formula & symmetry & system & method & remark & result \\
\hline
Ti$_2$TaVSi$_4$ & Pmmm, orthorhombic & +1.5% axial strain along [010] at fixed cross-section & LDA+SOC & - & density of states within about 0.2 eV of the Fermi energy 0.546 states/eV per atom \\
B6As5N & P31m & on the lattice of B6P5N & DFT-PBE & - & ⟨d$_{NN}$⟩ 1.782 Å; average distance from the As site to its 4 nearest neighbors 1.991 Å \\
GaHg & P213 & on the lattice of AgHg & rev-vdW-DF2 & - & density of states within about 0.2 eV of the Fermi energy 0.410 states/eV per atom \\
KNbSe3 & R3m & - & DFT-PBE & - & mean atomic volume 28.1 A^3/atom \\
ilmenite-type zinc metagermanate & R-3, rhombohedral & +2% axial strain along [1-100] at fixed cross-section & DFT-PBE & doubtful & hole effective mass (harmonic mean over directions) 2.843 m_e \\
HfTa$_3$Si$_4$ & Pmma, orthorhombic & external pressure of 6 GPa & SCAN & - & density of states within about 0.4 eV of the Fermi energy 0.372 states/eV per atom \\
LaFe$_3$Pb$_2$ & P6/mmm, hexagonal & external pressure of 3 GPa & PW91 & - & magnetic moment 0.96 μ_B/atom \\
2H-tungsten diselenide & - & biaxially strained by +1% in the (0001) plane, cell otherwise fixed & GFN1-xTB (tight binding) & - & E(ε) − E(0) 2.386 meV/atom; average of the two in-plane principal stresses (tension taken as positive) 1.972 GPa \\
CuSnO2 & - & sheet & DFT-PBEsol & doubtful & E$_{vac}$ − E$_F$ 5.31 eV \\
FeB-type TiSi & Pnma & -1% uniaxial strain along [001] & MACE-MPA-0 (machine-learned potential) & - & mean atomic volume 14.6 A^3/atom \\
Pb$_3$ZrTi$_2$O$_9$ & P4mm, tetragonal & +2.4% uniaxial strain parallel to [001] & DFT-PBE & - & average strain perpendicular to the loading direction -0.474 % \\
germanium difluoride (GeF$_2$) & Fm-3m, cubic & - & DFT (LDA) & doubtful: it includes the strain energy of another functional's geometry & E − E(P212121) 138.8 meV/atom \\
GaB$_5$P$_3$As$_3$ & P3m1, trigonal & +1.5% uniaxial strain parallel to [0001] & PET-OMAD-S (machine-learned potential) & - & mean atomic volume 13.8 A^3/atom \\
ordered W$_{0.5}$Mo$_{0.5}$N & P6$_3$/mmc, hexagonal & +1.5% equibiaxial strain in (0001) & DFT (r2SCAN) & - & density of states within about 0.2 eV of the Fermi energy 0.336 states/eV per atom; average of the two in-plane principal stresses (tension taken as positive) 10.72 GPa \\
ordered HgS$_{0.75}$Se$_{0.25}$ & C2/m, monoclinic & - & SevenNet-l3i5 (machine-learned potential) & - & heat of formation 0.01 eV/atom \\
GaAl$_5$P$_3$As$_3$ & P3m1, trigonal & +2% equibiaxial strain in (0001) & DFT (r2SCAN) & - & lowest Γ-point phonon frequency excluding acoustic modes (imaginary reported as negative) 52.77 cm⁻¹; average electronic part of the relative permittivity 8.285; static refractive index n(0) averaged over directions 2.878 \\
Ga$_3$P$_2$As & I-4m2, tetragonal & lattice fixed to that of In$_3$P$_2$As & DFT-PBE & - & ⟨d$_{NN}$⟩ 2.603 Å; average distance from the Ga site to its 4 nearest neighbors 2.613 Å \\
Mn4SeTe3 & P-6m2 & - & PET-OMat-S (machine-learned potential) & not the ground state & mean atomic volume 22.2 A^3/atom \\
ordered In$_{1.5}$Ga$_{0.5}$O$_3$ & R3, rhombohedral & +1% equibiaxial strain in (0001) & MACE-MPA-0 (machine-learned potential) & - & E(ε) − E(0) 2.402 meV/atom; average of the two in-plane principal stresses (tension taken as positive) 3.100 GPa \\
InGa3Al2P2As4 & P1 & - & DFT-PBEsol & - & mean atomic volume 22.7 A^3/atom \\
AuLi & P6$_3$/mmc, hexagonal & - & DFT-PBEsol & - & lowest Γ-point phonon frequency excluding acoustic modes (imaginary reported as negative) 81.55 cm⁻¹ \\
GaAl$_2$N$_3$ & C222, orthorhombic & external pressure of 5 GPa & DFT-PBEsol & - & hole effective mass (harmonic mean over directions) 0.624 m_e \\
Ta$_2$TiVC$_4$ & P2/m, monoclinic & - & DFT-PBEsol & - & minimum first-shell distance around Ta 2.187 Å; maximum distance from Ta to its first-shell neighbors 2.203 Å \\
ordered Si$_{0.5}$Sn$_{0.5}$ & Cm, monoclinic & - & DFT-PBEsol & - & mean atomic volume 26.7 A^3/atom \\